{"formula": "electron-attachment-induced cleavage of vapor-phase W(O)H into neutral WO and the atomic hydrogen anion", "xc": "CCSD(T)//ωB97X-D3(BJ)", "remark": "not checked against measurements; some of this molecule's thresholds have a large triples correction; a ground state's spin is unsure", "minimum energy thermochemically required for the reaction at 0 K [eV]": 1.85}
{"formula": "HfO2", "sg": "Pca21", "case": "interstitial Mo", "xc": "G₀W₀@r2SCAN + r2SCAN relaxation energies", "remark": "a lower state may be missing; less sure for a partly filled d or f shell; the host's gap may be too narrow; not converged with the cell's size; not checked against measurements", "E(2+/+) - E_VBM [eV]": 3.42, "E(+/0) - E_VBM [eV]": 4.26}
{"formula": "the gas-phase dissociative electron attachment e⁻ + SnMe3(OiPr) → SnMe3 + OiPr⁻", "xc": "ωB97M-V//ωB97X-D3(BJ)", "remark": "not checked against measurements", "minimum energy thermochemically required for the reaction at 0 K [eV]": 1.85}
{"formula": "a 6-atom Ni cluster on hydroxylated α-Al2O3(0001), with 15.3 bridging OH per nm²", "case": "lowest form found, unreacted with the surface", "xc": "PBEsol", "remark": "the same calculation in r2SCAN+rVV10 missed its lab check; the program warned about an electronic state; a cluster changed between flat and heaped in this method; the flat form isn't level", "energy released per atom when isolated adatoms aggregate into the cluster (positive if exothermic) [eV]": 1.81, "E_form per atom (vs. bulk metal) [eV]": 2.16, "average energy per atom needed to remove all atoms of the cluster from the surface to vacuum as free atoms [eV]": 3.30, "binding energy relative to separate adsorbed clusters of 4 and 2 atoms (positive if bound) [eV]": 2.88, "binding energy relative to separate adsorbed clusters of 3 and 3 atoms (positive if bound) [eV]": 3.40}
{"formula": "NiSi-on-NiSi(111) thermal ALD (Ni/Si-terminated starting surface, Ni(CO)4 pulse, then SiHCl3 pulse, then H2 pulse)", "case": "doses: 10 Pa for 2 s then 100 Pa for 10 s then 100 Pa for 10 s, with 5 s purges", "xc": "a mean-field microkinetic model on r2SCAN+rVV10//rev-vdW-DF2 (worse than guessing on published processes)", "remark": "this model missed its lab check; growth from the precursor alone may be false; the model has no sink for the precursor's carbon, so any that stays limits growth; no growth of NiSi, with solid C favoured; that may be false, as this functional puts deposition too far uphill", "net Ni atom uptake per ALD cycle at 100 °C [atoms/nm²]": 0.00, "net Si atom uptake per ALD cycle at 100 °C [atoms/nm²]": 0.00}
{"formula": "Ir2Si", "sg": "Pnma", "xc": "rev-vdW-DF2", "remark": "not checked against measurements", "Gibbs free energy of formation at 200 °C (harmonic approximation) [eV/atom]": -0.441, "Gibbs free energy of formation at 300 °C (harmonic approximation) [eV/atom]": -0.442, "Gibbs free energy of formation at 400 °C (harmonic approximation) [eV/atom]": -0.443}
{"formula": "CHCHCCCH(a) → CHCHC(a) + CHC(a), CoSi(100), Co/Si termination", "xc": "rev-vdW-DF2", "remark": "this method missed its lab check", "Ea from the adsorbed reactant [eV]": 1.19}
{"formula": "OSG (SiCOH) with one methyl group per Si atom (modeled as Si22C22O33H66)", "case": "one Ne atom", "xc": "r2SCAN on r2SCAN+rVV10 geometries", "remark": "not checked against measurements; the glass is a bond-switching model", "solution energy E_sol at the lowest-energy site (gas-phase reference, negative = bound, median over 5 simulation cells) [eV]": -0.05}
{"formula": "pair of neutral He and Cu atoms in vacuum", "case": "lowest electronic state found, head-on collision, vs. center-of-mass energy", "xc": "scalar-relativistic Hartree-Fock", "remark": "not checked against measurements", "closest-approach distance at 1000 eV [Å]": 0.2229, "closest-approach distance at 3000 eV [Å]": 0.1238}
{"formula": "the gas-phase reaction Ti(iBu)(OMe)3 → Ti(OMe)3 + iBu", "xc": "ωB97M(2)//PBE0-D3(BJ)", "bond dissociation enthalpy at 298 K [kJ/mol]": 230.8}
{"formula": "zinc-blende GaP", "case": "Ga-site C, charge state +1, free-carrier scattering neglected, defect concentration 1 × 10²⁰ cm⁻³", "xc": "HSE06 (partly with r2SCAN force constants) + T-matrix and Boltzmann transport", "remark": "the same calculation in r2SCAN missed its lab check on dopants that give free carriers; the defect's scattering is probably a little low", "mode-averaged phonon-defect scattering rate at 0.5 THz with only the interatomic force constants (IFCs) perturbed [ns⁻¹]": 0.0035, "mode-averaged phonon-defect scattering rate at 1 THz with only the interatomic force constants (IFCs) perturbed [ns⁻¹]": 0.061, "mode-averaged phonon-defect scattering rate at 1.5 THz with only the interatomic force constants (IFCs) perturbed [ns⁻¹]": 0.44, "mode-averaged phonon-defect scattering rate at 2 THz with only the interatomic force constants (IFCs) perturbed [ns⁻¹]": 2.7, "mode-averaged phonon-defect scattering rate at 3 THz with only the interatomic force constants (IFCs) perturbed [ns⁻¹]": 30}
{"formula": "BHN(CH3)2* → BN(CH3)2* + H* on W(110)", "xc": "harmonic transition-state theory on r2SCAN+rVV10//rev-vdW-DF2", "remark": "the same calculation in rev-vdW-DF2 missed its lab check on barriers", "log10(k1/s⁻¹), forward step, T = 200 °C": 10.3, "log10(k1/s⁻¹), forward step, T = 300 °C": 10.8, "log10(k1/s⁻¹), forward step, T = 400 °C": 11.2, "log10 of the reverse rate constant in s⁻¹ at 300 °C, per site at unit coverages": 8.7}
{"formula": "[MoO2(HPO4)(H2PO4)(OH)(H2O)]2- (solvent: water)", "case": "distorted octahedral, singlet, ligand bound by 2 phosphoryl O, protonated at phosphoryl O ×3; ligand, in any protonation state: phosphate", "xc": "B3LYP-D4/C-PCM with no outer waters", "shortest bond length from Mo to the ligand's phosphoryl O [Å]": 1.953, "longest bond length from Mo to the ligand's phosphoryl O [Å]": 2.317, "Mo–O_oxo distance [Å]": 1.705, "Mo–O distance to the hydroxido ligand [Å]": 1.966, "distance between molybdenum and the coordinated water oxygen [Å]": 2.328}
{"formula": "Si0.5Ge0.5(100)-(2×1), with one Cl on each dimer atom versus amorphous SiO2 with 4.1 OH per nm²", "case": "initial uptake of BCl3 with no inhibitor, precursor gas at 10 Pa", "xc": "transition-state theory on r2SCAN+rVV10 (no better than guessing on published processes)", "remark": "this method missed its lab check on sticking probabilities; first steps on ideal surfaces, not a film's selectivity; one patch of a glass that a learned potential made; the limits are for a further step that takes 1 s or no time; the slab has a lower form; this approach missed its lab check on selectivity", "lower limit of the log10 uptake rate ratio (Cl-terminated SiGe to SiO2) at 400 °C": -24.1, "lower limit of the log10 uptake rate ratio (Cl-terminated SiGe to SiO2) at 500 °C": -22.8, "lower limit of the log10 uptake rate ratio (Cl-terminated SiGe to SiO2) at 600 °C": -21.7, "upper bound on the base-10 logarithm of the ratio of the uptake rate on chlorine-passivated SiGe to that on SiO2 at 400 °C": -16.5, "upper bound on the base-10 logarithm of the ratio of the uptake rate on chlorine-passivated SiGe to that on SiO2 at 500 °C": -14.4, "upper bound on the base-10 logarithm of the ratio of the uptake rate on chlorine-passivated SiGe to that on SiO2 at 600 °C": -12.7}
{"formula": "amorphous In-Zn oxide (In:Zn = 1:2)", "case": "Zn atom (neighbours O at 1.97, 1.98, 2.03 and 2.11 Å; nearest metal Zn at 2.90 Å; 3.22 Å from the defect) at interstitial H (charge 0; as H on metal; nearest metals Zn at 1.8 Å, Zn at 1.8 Å, In at 3.0 Å, In at 3.1 Å and Zn at 3.2 Å)", "xc": "r2SCAN", "remark": "a learned potential made the glass; the structure isn't a minimum in HSE06; the isotropic part lacks core polarization; this form is never the stable one in HSE06", "isotropic value of the ⁶⁷Zn hyperfine A tensor [MHz]": -6.8, "zinc-67 principal hyperfine parameter A of smallest magnitude [MHz]": -5.9, "principal ⁶⁷Zn hyperfine coupling constant of intermediate magnitude [MHz]": -6.7, "⁶⁷Zn HFC tensor principal value of greatest magnitude [MHz]": -7.7}
{"formula": "monoclinic (P21/c) ZrO2 with Y on 6.25% of the cation sites, Ce on 3.12% of the cation sites and compensating vacancies on 1.56% of the O sites", "case": "stress-free, one quasi-random Zr29Y2CeO63 cell", "xc": "r2SCAN+rVV10", "crystal density [g/cm^3]": 5.803, "effective frequency of the polar phonons [1/cm]": 337}
{"formula": "TaSi2(10-12) slab with one N atom substituted at the Ta site 4.2 Å below its Si-terminated surface", "case": "N does not stay on-site when relaxed", "xc": "RPBE on rescaled rev-vdW-DF2 geometries", "remark": "the same calculation in rev-vdW-DF2 missed its lab check on pure metals", "ΔE_sub (N from NH3(g) − 3/2 H2(g), Ta to Ta(s)) [eV]": 5.26}
{"formula": "amorphous In-Ga-Zn-O (In:Ga:Zn = 1:4:1)", "case": "O atom (bonded to 2 In and 1 Ga; 2.87 Å from the defect) at interstitial H (charge -1; as a hydroxyl; nearest metals Ga at 2.6 Å, In at 2.7 Å, In at 2.8 Å, In at 2.9 Å and Zn at 2.9 Å)", "xc": "HSE06 on r2SCAN geometries", "remark": "such values missed their lab check; a learned potential made the glass; metals trap two of the electrons, and in HSE06 such forms are almost never as stable as charge +1; includes a lasting rearrangement of the glass", "oxygen-17 quadrupolar coupling C_Q [MHz]": 5.08}
{"formula": "amorphous InGaZnO4 of low density (4.75 g/cm³)", "case": "nearest metal to an H on metal at interstitial H (charge -1)", "xc": "LAK ΔSCF on r2SCAN geometries", "remark": "not checked against measurements; a learned potential made the glass; without the cell's charged background, about 0.2 eV higher per unit of positive charge; some sites aren't minima in HSE06; some sites include a lasting rearrangement of the glass; most sites probably have a lower form", "lower end of the range of In 3d binding-energy shifts ΔEb at 10 In sites (zero at the In mean of the film without defects) [eV]": -0.59, "shift in In 3d core-electron binding energy (ΔCEBE) from the In average of the film without defects, maximum of 10 indium sites [eV]": 0.56, "In 3d core-level shift (CLS) from the mean In 3d binding energy of the defect-free film, averaged over the 6 sites with 4 O and 1 H nearest neighbours [eV]": -0.20, "In 3d core-level shift (CLS) from the mean In 3d binding energy of the defect-free film, averaged over the 3 sites with 5 O and 1 H nearest neighbours [eV]": -0.10}
{"formula": "SiH2(NMe2)2 adsorbed on bare Ge(100), with buckled dimers (p(2×2))", "case": "coverage 0.78 per nm², intact", "xc": "r2SCAN+rVV10", "minimum N-Ge distance between adsorbate N and surface Ge [Å]": 2.17, "largest change in Si–N bond distance upon adsorption [Å]": 0.089, "largest change in C–N bond distance upon adsorption [Å]": 0.048, "largest change in Si–H bond distance upon adsorption [Å]": -0.022}
{"formula": "Si substituting for Co at the coincidence interface of Si-terminated CoSi2(111) with β-Si3N4(0001)", "case": "substituting on the most compressed Co site, one antisite atom per 0.49 nm², matched at 4:1 surface cells, rotated by 0°, Si3N4 strained by -1.2% and -1.2%", "xc": "r2SCAN", "remark": "not checked against measurements; an idealized interface, with no sites tried inside the Si3N4", "energy change on moving the solute from a substitutional site in bulk CoSi2 to the segregation site [eV]": 0.51}
{"formula": "lone Ru adatom on an Mo-doped Ru(0001) surface (1/4 of top-layer sites substituted)", "xc": "PBEsol", "remark": "not checked against measurements; the added element's arrangement is assumed", "minimum activation energy for surface diffusion by hopping [eV]": 0.618}
{"formula": "gaseous Hf(OMe)4(AsH3)", "case": "name: (arsine)tetramethoxohafnium", "xc": "ωB97X-D3(BJ)", "zero-point energy EZP [eV]": 5.170}
{"formula": "formation of [B(C2O4)(OH)(H2O)] and H2O from [B(OH)3] and C2H2O4 in aqueous solution", "case": "ligand, in any protonation state: oxalate", "xc": "ωB97M-V/SMD//B3LYP-D4 with 12 explicit outer waters", "remark": "not checked against measurements, and ωB97M-V/SMD's mean absolute error on binding constants is 1.8 log units; a species often fell apart among outer waters", "decimal logarithm of the equilibrium constant K at 25 °C": 1.0, "ΔrG° at 25 °C [kJ/mol]": -5.9}